Computed values

substrate-free HfO2 film 8 cation layers thick, cut parallel to the (-101) plane of the monoclinic P21/c crystal, surface loading of 3 HCl for every 35 Å² of each face
functional: r²SCAN+rVV10
remark: not checked against measurements; some molecules are loosely bound and turn easily; sensitive to the arrangement of H; the k-mesh can miss a band edge
mean IE of the two faces: 7.96 eV
electron affinity averaged over both surfaces: 3.33 eV
computed energy band gap (counting any surface states): 4.6 eV

free-standing ZrO2 slab (parent phase: polar orthorhombic Pca21, orientation: (111), cation layers: 5), polar along c, added NH2⁻/H⁺ ion pairs at 1 per 46 Å² cell, anion on the positive face and cation on the negative
functional: one-shot HSE06 on r²SCAN+rVV10 orbitals and geometries
remark: this method missed its lab check; sensitive to the arrangement of H; the k-mesh can miss a band edge
bulk-based ionization potential (IP) of the positive polar face: 7.27 eV
bulk-based ionization potential (IP) of the negative polar face: 7.21 eV

suspended 6-cation-layer-thick TiO2 membrane cut parallel to the (001) plane of anatase (I41/amd), 2×2 cell, with 1 × (3 O replaced by 2 N) on each face per 57 Å² cell
functional: one-shot HSE06 on r²SCAN+rVV10 orbitals and geometries
remark: not checked against measurements; the k-mesh can miss a band edge
mean IE of the two faces: 7.20 eV

substrate-free Hf0.5Zr0.5O2 film 8 cation layers thick, cut parallel to the (-101) plane of the monoclinic P21/c crystal, alternating Hf and Zr planes, 1 O replaced by NH per 35 Å² cell on each surface
functional: one-shot HSE06 on r²SCAN+rVV10 orbitals and geometries
remark: this method missed its lab check; sensitive to the arrangement of H; the k-mesh can miss a band edge
ionization energy from the bulk VBM averaged over both surfaces: 7.08 eV

free-standing (100) film of 5 cation layers cut from body-centred tetragonal (P42/mnm) GaN, indices based on a 5.5 × 5.5 × 3.2 Å unit cell, bare surfaces
functional: r²SCAN+rVV10
remark: the same calculation in HSE06 missed its lab check; the k-mesh can miss a band edge
ionization energy from the bulk VBM averaged over both surfaces: 5.93 eV